Simulation summary

Task: estimate the HSE06 ΔSCF on r2SCAN+rVV10 geometries result for a Ti atom (in C2H7O3Ti; bonded to 3 O, and to 2 O of the surface) of the adsorbed product of the step O-Ti(OMe)3* + H2O → O-Ti(OH)(OMe)2* + MeOH (earlier: Ti(OMe)4 monomer binds at O-H and loses OMe as MeOH) on anatase TiO2(001) hydroxylated to 4.7 terminal OH groups/nm² (surface coverage 0.78 nm⁻²) (remark: not checked against measurements; the real surface's full reconstruction is left out; the product may have lower forms; less sure for a transition metal in a compound).
Answer: core-level Ti 2p3/2 binding-energy shift (relative to Ti bonded to 4 O in gaseous Ti(OMe)4) 0.48 eV

Q: What does PBEsol ΔSCF on r2SCAN+rVV10 geometries give for a surface Ti atom (bonded to 5 N, and to Cl of the adsorbate; 0.1 Å above the adsorbate-free surface's top heavy atom) beside the adsorbed product of the step ZrCl4 → ZrCl3* + Cl* on bare TiN(100) surface (surface coverage 0.86 nm⁻²) (remark: its lab check passed, but had no case like this; the product may have lower forms)?
A: The core-level Ti 2p3/2 binding-energy shift (relative to the substrate's own line) is 0.45 eV.